At the ωB97X-D3(BJ) level, the transition state of the gas-phase protolysis Mo((CH3)3CN)2Cl2 + N2H4 → Mo((CH3)3CN)2(NH2NH)Cl + HCl (singlet path, step 2 of 2) shows a Mo-Cl distance (bond that the reaction breaks) of 4.15 Å, a Mo-Cl Mayer bond order (bond that the reaction breaks) of 0.00, a H-N distance (bond that the reaction breaks) of 2.39 Å, a H-N Mayer bond order (bond that the reaction breaks) of 0.00, a Mo-N distance (bond that the reaction forms) of 2.02 Å and a Mo-N Mayer bond order (bond that the reaction forms) of 1.29.

According to r²SCAN, a Ga atom (bonded to 4 O; 3.90 Å from the defect) at interstitial H (charge +1; as a hydroxyl; nearest metals Ga at 2.5 Å, Ga at 2.6 Å, Ga at 2.8 Å, Ga at 2.9 Å and In at 3.1 Å) in amorphous InGaO_x (In/Ga = 1/2) (remark: not checked against measurements; a learned potential made the glass; includes a lasting rearrangement of the glass; without the cell's charged background, about 0.2 eV higher per unit of positive charge; with the core hole its sign may differ) has an initial-state Ga 1s binding-energy shift (relative to its element's mean in the defect-free film) of 0.00 eV and an initial-state Ga 1s binding-energy shift (relative to the same atom without the defect) of -0.14 eV.

At the PBEsol on r2SCAN geometries level, Pd dissolved in molybdenum monocarbide (space group P-6m2) (rich limits set by the pure elements or spontaneous vacancies, ignoring other compounds) (remark: the same calculation in r2SCAN missed its lab check; this route is in doubt) shows an equilibrium activation energy of diffusion by C vacancies, from its most stable site (Mo-rich) of 7.10 eV and an equilibrium activation energy of diffusion by C vacancies, from its most stable site (C-rich) of 8.45 eV.

At the PBEsol level, the band of the wag of CH2 bonded to two C (one mode per cell) at the reacting site after the step O-H* + O-Si(nPr)Cl2* → (O)2Si(nPr)Cl* + HCl (earlier: Si(nPr)Cl3 binds at O-H and loses Cl as HCl) on amorphous SiO2 surface carrying 4.1 × 10¹⁴ OH/cm² (1.5 nm² cell) (remark: not checked against measurements; one small patch, and a learned potential made the glass; the product may have lower forms) shows an infrared intensity (per cell, field normal to the surface) of 1.0 km/mol.

According to HSE06-D3(BJ)//r2SCAN+rVV10, the reaction NH3(g) + H* → NH2* + H2(g) (exchange with a surface group; the molecule's H atom bonds to the surface group's H atom, and the rest of the molecule stays on the surface) at a surface In atom on otherwise clean InN(11-20) (1.40 nm² cell) (remark: not checked against measurements; a higher saddle may lie on the way; a lower path may exist; the barrier may be largely the molecule's release from another site; the saddle covers only a later part of the step) has an activation barrier (from the adsorbed state) of 1.78 eV, a transition-state energy (relative to the separated reactants) of 0.11 eV and an overall barrier (largest rise from any state to a later one, desorption included) of 1.87 eV.

At the TASK level, N substituting for the Si atom at a dangling-bond site (three Si back bonds) near the SiO2/Si(001) interface (0.8 Å into the Si from interface 2) (remark: one site in one model; shallow levels aren't counted) shows a stable charge with the Fermi level at the VBM of Si of 0.00 e and a stable charge with the Fermi level at the CBM of Si of -1 e.

According to PBEsol at r2SCAN's lattice, S on As's site next to Sn on Ga's site in zinc-blende GaAs (space group F-43m) (charge 0, C3v symmetry) (remark: the structure may be metastable in r2SCAN) has a mean distance from S to 3 Ga neighbours (for the defect's S, 64-site cell, one k-point) of 2.372 Å.

At the HSE06 level, the Au_Zr defect in monoclinic zirconia (space group P2_1/c) (charge -2, spin 1/2, about C1 symmetry, nucleus: Zr with 7 O at 2.00 to 2.28 Å, 3.67 Å from the atom with the most spin) (remark: hardly checked against measurements for such a metal; the isotropic part lacks core polarization) shows an axial ⁹¹Zr hyperfine coupling b (A∥ = a + 2b) of -0.89 MHz.

At the ωB97X-D3(BJ) level, the WCl6 + GeH4 → WHCl5 + GeH3Cl TS (ligand exchange, gas phase) (singlet path) shows a W-Cl distance (breaking bond) of 2.51 Å, a W-Cl Mayer bond order (breaking bond) of 0.76, a Ge-H distance (breaking bond) of 1.68 Å, a Ge-H Mayer bond order (breaking bond) of 0.38, a W-H distance (forming bond) of 1.76 Å and a W-H Mayer bond order (forming bond) of 0.47.

At the PBEsol + harmonic transition-state theory on rescaled r2SCAN geometries and vibrations level, B_i migration in palladium silicide (space group P-62m) (in the fastest direction, nearly isotropic, under 1 bar each of B2H6 and H2, as if the solution stayed dilute and no compound formed) (remark: not checked against measurements) shows a log10 of the permeability in atoms/(m s) (100 °C) of -1.7.

According to r2SCAN ΔSCF on r2SCAN+rVV10 geometries, a surface O atom (bonded to H and Sn, and to Ga of the adsorbate; 0.1 Å above the adsorbate-free surface's top heavy atom; one of 2 alike) beside the adsorbed product of the step O-H* + O-GaEt2* → (O)2GaEt* + C2H6 (earlier: GaEt3 binds at O-H and loses Et as C2H6) on hydroxylated rutile SnO2(110), with 4.7 terminal OH and 4.7 bridging OH per nm² (coverage 0.78 per nm²) (remark: its lab check passed, but had no case like this; the product may have lower forms) has a core-level O 1s binding energy (from the vacuum level of the adsorbate-free surface, calibrated to one measured line) of 537.38 eV, a core-level O 1s binding-energy shift (relative to the substrate's own line) of 1.38 eV, an initial-state part of the O 1s shift (relative to the substrate's own line) of 0.37 eV and a final-state (screening) part of the O 1s shift (relative to the substrate's own line) of 1.01 eV.

At the G0W0@ωB97X-D3(BJ)//ωB97X-D3(BJ) level, gaseous Ni(NMe2)2 (name: bis(dimethylamido)nickel) (remark: not checked against measurements; a ground state's spin is unsure) shows a binding energy of occupied level 19 (counted from the highest, with levels of like energy grouped) of 14.8 eV, a binding energy of occupied level 20 (counted from the highest, with levels of like energy grouped) of 14.8 eV, a binding energy of occupied level 21 (counted from the highest, with levels of like energy grouped) of 15.0 eV, a binding energy of occupied level 22 (counted from the highest, with levels of like energy grouped) of 15.1 eV, a binding energy of occupied level 23 (counted from the highest, with levels of like energy grouped) of 15.2 eV and a binding energy of occupied level 24 (counted from the highest, with levels of like energy grouped) of 15.5 eV.